Compound  Space group  Method  Refractive index at 589 nm (across c)  Refractive index at 589 nm (along c)
BaYAgF6  No. 163  r2SCAN shifted to the HSE06 gap  1.48  1.47